Simulation summary

At the PBEsol level, PbSn4Se5(110) in I4/mmm (12.0-Å-thick slab) shows a nearest-neighbor distance averaged over all atoms of 2.804 Å, a distance between the top and bottom atomic planes of the slab of 9.066 Å and a minimum atomic pair distance r_min of 2.777 Å.
According to PBEsol, the (11-20) surface of Cd5S4Te in R3m (8.4 Å film) has a nearest-neighbor distance averaged over all atoms of 2.506 Å, a distance between the top and bottom atomic planes of the slab of 7.677 Å and a minimum atomic pair distance r_min of 2.458 Å.
At the PBE level, the (010) surface of HfTiS4 in Pc (18.6 Å film) shows a nearest-neighbor distance averaged over all atoms of 2.413 Å, a distance between the top and bottom atomic planes of the slab of 18.30 Å and a minimum atomic pair distance r_min of 2.304 Å.
According to PBE+D3(BJ), an isolated sheet of MoSeTe in R3m (4 layers thick) has a nearest-neighbor distance averaged over all atoms of 2.598 Å, a vertical distance between the top and bottom atoms of 23.14 Å and a mean interlayer distance of 6.549 Å.
At the r2SCAN level, HfSnS4(110) in Imma (7.7-Å-thick slab) shows a nearest-neighbor distance averaged over all atoms of 2.437 Å, a distance between the top and bottom atomic planes of the slab of 5.880 Å and a minimum atomic pair distance r_min of 2.395 Å.
According to PBEsol, AlPO4(100) in I-4 (10.1-Å-thick slab) has a nearest-neighbor distance averaged over all atoms of 1.577 Å, a distance between the top and bottom atomic planes of the slab of 9.251 Å and a minimum atomic pair distance r_min of 1.462 Å.
According to PBE, CaMnO3(100) in Pnma (10.7-Å-thick slab) (remark: not the ground state) has a nearest-neighbor distance averaged over all atoms of 1.933 Å, a distance between the top and bottom atomic planes of the slab of 10.01 Å and a minimum atomic pair distance r_min of 1.728 Å.
At the r2SCAN+rVV10 level, an isolated sheet of 2H-MoTe2 (layer count 1) shows a nearest-neighbor distance averaged over all atoms of 2.719 Å, a vertical distance between the top and bottom atoms of 3.588 Å and a cell length a of 3.539 Å.
At the PBE level, ordered Ga0.25Al0.75Sb(11-20) in R3m (4.4-Å-thick slab) shows a nearest-neighbor distance averaged over all atoms of 2.644 Å, a distance between the top and bottom atomic planes of the slab of 2.789 Å and a minimum atomic pair distance r_min of 2.642 Å.
At the PBE level, D03-ordered Fe3Al(110) (8.1-Å-thick slab) shows a nearest-neighbor distance averaged over all atoms of 2.459 Å, a distance between the top and bottom atomic planes of the slab of 6.536 Å and a minimum atomic pair distance r_min of 2.410 Å.
At the rev-vdW-DF2 level, an isolated sheet of AsGaSe2Te in Cm (layer count 1) shows a nearest-neighbor distance averaged over all atoms of 2.641 Å, a vertical distance between the top and bottom atoms of 6.497 Å, a cell length a of 3.833 Å and a unit-cell parameter b of 6.664 Å.
According to PBEsol, a (100) surface slab of NbWGe2Si2 (~12 Å thick, indexed on the ordered crystal's axes, outermost Ge replaced by Pt) has a nearest-neighbor distance averaged over all atoms of 2.631 Å, a vertical distance between the top and bottom atoms of 11.05 Å and a nearest-neighbour separation between a substitutional atom and the host film of 2.658 Å.
At the r2SCAN+D3(BJ) level, a sheet of TiOCl in Pmmn (2 layers) (remark: doubtful: the k-mesh, or the interpolation on it, may be too coarse) shows a nearest-neighbor distance averaged over all atoms of 2.121 Å, a vertical distance between the top and bottom atoms of 12.54 Å and a mean interlayer distance of 7.540 Å.
At the PBEsol level, ordered Hf0.5Zr0.5O2(001) in P21/c (5.4-Å-thick slab) shows a nearest-neighbor distance averaged over all atoms of 1.960 Å, a distance between the top and bottom atomic planes of the slab of 4.245 Å and a minimum atomic pair distance r_min of 1.936 Å.
At the r2SCAN level, TaNiB2(001) in Pnma (12.2-Å-thick slab) shows a nearest-neighbor distance averaged over all atoms of 1.988 Å, a distance between the top and bottom atomic planes of the slab of 10.83 Å and a minimum atomic pair distance r_min of 1.701 Å.
According to PBE, TiPtSi(001) in Pnma (7.4-Å-thick slab) has a nearest-neighbor distance averaged over all atoms of 2.494 Å, a distance between the top and bottom atomic planes of the slab of 5.850 Å and a minimum atomic pair distance r_min of 2.387 Å.